Computed values

| crystal | symmetry | measured | theory | result |
|---|---|---|---|---|
| Rh4InAs3 | Imm2, No. 44 | - | r2SCAN, at 300 K with vibrations | mean atomic volume at room temperature (r²SCAN, lattice vibrations included) 16.57 Å³/atom |
| Co2TiSi(110) surface | Fm-3m, No. 225 | - | DFT (r2SCAN) | workfunction 4.37 eV |
| In2V2O7 | Cm, No. 8 | - | hybrid DFT (HSE06) | mean atomic volume 13.3 Å³/atom |
| Y2PS | R-3m, No. 166 | - | DFT (r2SCAN) | magnetic moment 0.00 μB/atom |
| stannite Cu2BeSnSe4(001) surface | I-42m, No. 121 | - | DFT (r2SCAN) | ionisation energy 4.81 eV |
| Gd2IrHg | Fm-3m, No. 225 | - | r2SCAN+rVV10 | mean atomic volume 22.6 Å³/atom |
| MnCoAl2(001) surface | P4/mmm, No. 123 | - | DFT (r2SCAN) | surface energy per unit area 1.87 J m⁻² |
| beta-Ga2Se3 | Cc | band gap = 1.98 eV (β, 300 K, electrical) | hybrid DFT (HSE06) | calculated minimum direct band gap 2.11 eV |
| CdPdTeO6 | P-31c, No. 163 | - | r2SCAN+rVV10 | mean atomic volume 12.2 Å³/atom |
| Ti3SiC2 | P63/mmc | density = 4.4 g/cm³ | DFT (r2SCAN) | ρ 4.51 g/cm³; E_hull (compound itself excluded from the hull) -9 meV atom⁻¹; energy of cohesion 6.59 eV/atom; Fermi-level density of states 0.36 per eV per atom |
| BaMg2O3 | C2/m, No. 12 | - | DFT (r2SCAN) | ρ 4.10 g/cm³; E_hull (compound itself excluded from the hull) 210 meV atom⁻¹; energy of cohesion 5.02 eV/atom |
| MnGe(10-12) surface | P6_3/mmc, No. 194 | - | DFT (r2SCAN) | workfunction 4.85 eV |
| Pt2S3 | Pmmn | - | rev-vdW-DF2 | magnetic moment 0.00 μB/atom |
| PbSc3N2(10-10) surface | P6_3/mmc, No. 194 | - | r2SCAN+rVV10 | surface energy per unit area 1.52 J m⁻² |
| Si(CN2)2 | Pn-3m, No. 224 | - | derived from AFQMC on cohesion (with the RPA's size correction) | correlation contribution to E_coh 2.20 eV/atom |
| MgGaAlS4 | I-4, No. 82 | - | DFT (r2SCAN) | K_0 45 GPa |